Simulation summary

NiAs-type MoN in P63/mmc by rSCAN => density of states within about 0.2 eV of the Fermi level 0.445 states/eV per atom, mean Fermi velocity 7.292 10⁵ m/s
Pt3TeSe5 in P3m1, +1.5% biaxial strain in the (0001) plane by MS2 (remark: doubtful: the average over energy may be far from the value at the Fermi level itself, and can even change the other way) => density of states within about 0.2 eV of the Fermi level 0.240 states/eV per atom
InTe2 in P-3m1, +2% biaxial strain in the (001) plane, other dimensions held by DFT-PBE => density of states within about 0.2 eV of the Fermi level 0.607 states/eV per atom, energy relative to the unstrained cell 6.745 meV/atom, mean in-plane stress, positive in tension 1.815 GPa
PbSiCO in #156 by LAK => density of states within about 0.2 eV of the Fermi level 0.363 states/eV per atom
MoRu in #187, at 2.5 GPa by rSCAN => density of states within about 0.2 eV of the Fermi level 0.833 states/eV per atom, mean Fermi velocity 5.335 10⁵ m/s
ordered Ba₀.₅Sr₀.₅PtAs in #164, -2% uniaxial strain along [11-20] by DFT-PBEsol => density of states within about 0.2 eV of the Fermi level 0.633 states/eV per atom, energy relative to the unstrained cell 3.268 meV/atom, uniaxial stress, positive in tension -2.000 GPa
Pb₂HfTaO₆ in #123, +1% biaxial strain in the (001) plane, other dimensions held by DFT-PBEsol => density of states within about 0.2 eV of the Fermi level 0.332 states/eV per atom, energy relative to the unstrained cell 3.462 meV/atom, mean in-plane stress, positive in tension 4.402 GPa
MoSnTe4 in P3m1 by rVV10 (remark: doubtful) => density of states within about 0.2 eV of the Fermi level 0.779 states/eV per atom
WCrO6 in P4/mmm by DFT-PBE => density of states within about 0.2 eV of the Fermi level 0.399 states/eV per atom, spin polarisation near the Fermi level -31.27 %, largest spin moment on one atom 0.212 μB
In₂Te₃, two-dimensional (2D) nanosheet, +1% biaxial strain in its plane by SCAN => density of states within about 0.2 eV of the Fermi level 0.328 states/eV per atom
LaAgZn in #187, on the lattice of LaAgCu by vdW-DF => density of states within about 0.2 eV of the Fermi level 0.915 states/eV per atom, mean Fermi velocity 3.681 10⁵ m/s
NaCl-type LaAs, +1% uniaxial strain along [111] by WC (remark: doubtful) => density of states within about 0.2 eV of the Fermi level 0.112 states/eV per atom
HfNbN₂ in #187 by DFT (LDA) => density of states within about 0.2 eV of the Fermi level 0.336 states/eV per atom, mean Fermi velocity 4.719 10⁵ m/s
Fe3CoPt4 in C2/m, +1% uniaxial strain along [001] by DFT-PBE => density of states within about 0.2 eV of the Fermi level 0.641 states/eV per atom, spin polarisation near the Fermi level -40.75 %, largest spin moment on one atom 3.026 μB, energy relative to the unstrained cell 1.065 meV/atom, uniaxial stress, positive in tension 2.546 GPa
FeNi in #166 by MS2 => density of states within about 0.2 eV of the Fermi level 0.941 states/eV per atom, mean Fermi velocity 3.558 10⁵ m/s, spin polarisation near the Fermi level -68.23 %, largest spin moment on one atom 2.744 μB [measured: Fe0.5Ni0.5 (alloy, Fm-3m): ordered moment 2.6 μB (for Fe, neutron diffraction and magnetometry)]
LaAgV₂O₆ in #123, at 8 GPa by DFT-PBE (remark: doubtful) => density of states within about 0.2 eV of the Fermi level 0.268 states/eV per atom, spin polarisation near the Fermi level 66.38 %, largest spin moment on one atom 0.704 μB
Zr₂Ti₂CN₃ in #166, +1.5% biaxial strain in the (0001) plane by DFT-PBEsol => density of states within about 0.2 eV of the Fermi level 0.337 states/eV per atom, energy relative to the unstrained cell 7.099 meV/atom, mean in-plane stress, positive in tension 7.104 GPa
IrPt₃Ge₄ in #6 by PBE+SOC => density of states within about 0.2 eV of the Fermi level 0.295 states/eV per atom
LaSbN₂I₂ in #25, at 4 GPa by r²SCAN+D4 (remark: doubtful) => density of states within about 0.2 eV of the Fermi level 0.156 states/eV per atom
AgIn2 in I4/mmm by DFT-PBEsol => density of states within about 0.2 eV of the Fermi level 0.368 states/eV per atom, mean Fermi velocity 12.18 10⁵ m/s
Rb2TeBrF6 in Fm-3m, on the lattice of Cs2TeBrF6 by optB88-vdW => density of states within about 0.2 eV of the Fermi level 0.446 states/eV per atom
corundum-type Ti₂O₃ in #167 by GFN1-xTB (tight binding) => density of states within about 0.2 eV of the Fermi level 1.799 states/eV per atom
Sc₂CN in #123 by DFT (LDA) => density of states within about 0.2 eV of the Fermi level 0.415 states/eV per atom, mean Fermi velocity 5.512 10⁵ m/s
PbB₂CGe in #46, at 9 GPa by vdW-DF-cx => density of states within about 0.2 eV of the Fermi level 0.126 states/eV per atom